Nb8Pt (space group I4/mmm), (100) surface, 9.7 Å film by GGA-PBEsol => γ$_{surf}$ 3.10 J m-2
V$_{4}$C$_{3}$Si (space group #194) by SevenNet-l3i5 (machine-learned potential) => C44 95.50 GPa, VRH Poisson's ratio 0.337
L12 Ni3Ge (space group Pm-3m), (111) surface, 6.1 Å film by DFT-LDA (remark: doubtful: it includes the strain energy of another functional's geometry) => γ$_{surf}$ 2.08 J m-2
NiCu$_{6}$Zn (space group #123), platinum substitutional on copper (Pt$_\text{Cu}$) (site 1 of 2), on 1 of 24 sublattice sites by r²SCAN => energy of substitution -0.61 eV
SiGe (space group #58), (100) facet, H-capped slab of thickness 11.1 Å by r²SCAN (remark: doubtful: the cell's symmetry or starting geometry may have kept it from a lower structure) => surface formation energy with respect to the bulk and H$_{2}$ molecules 0.571 J m-2
Zr2Pt2AlBi (space group I-42d), (110) face, slab thickness = 11.2 Å by vdW-DF3-opt2 (remark: doubtful: it includes the strain energy of another functional's geometry) => γ$_{surf}$ 1.79 J m-2
PdZn$_{5}$ (space group #38), (010) facet, 8.4 Å thin film by vdW-DF3-opt1 => vacuum work function 4.58 eV
Sn3Ge2Si7 (space group Cm), Al substituting for Sn (next to 3 Si and 1 Sn), 16.7% Al by HSE12s => density of states N(E) averaged over approximately E$_{F}$ ± 0.4 eV 0.087 states/eV per atom
Fe$_{2}$Pd$_{8}$Ag (space group #12), (100) facet, 6.6 Å thin film by HSE => magnetic moment 0.88 μB/atom
Sr$_{2}$Bi$_{2}$Cu$_{2}$S$_{4}$TeSe (space group #38) by r²SCAN => formation enthalpy -0.96 eV/atom
Mg$_{4}$SnSb (space group #123) by r2SCAN+rVV10 (remark: doubtful) => density of states N(E) averaged over approximately E$_{F}$ ± 0.4 eV 0.371 states/eV per atom
purple plague (gold dialuminide) (space group #225) by DFT-LDA => density of states N(E) averaged over approximately E$_{F}$ ± 0.4 eV 0.289 states/eV per atom